## Mo3Si (Pm-3n), Os on Mo's site
r2SCAN results
net Bader charge of osmium: -0.96 e
Os magnetic moment: 0 Bohr magnetons
relaxation volume: -1.2 Å3
minimum Os-Mo distance: 2.47 angstrom
minimum Os-Si distance: 2.72 angstrom

## RuSi (Pm-3m), Os migration by the vacancy mechanism, starting from Os on Si's site and a vacancy of Si, whose lowest pair has Os moved to Ru's site
r2SCAN results
net atomic charge of Os from Bader analysis, lowest-energy state: -1.03 e
Os magnetic moment in the lowest-energy configuration: 0 Bohr magnetons
defect-induced volume change upon relaxation, lowest-energy state: -2.2 Å3
shortest Os-Si distance in the lowest-energy state: 2.48 angstrom
shortest Os-Ru distance in the lowest-energy state: 2.53 angstrom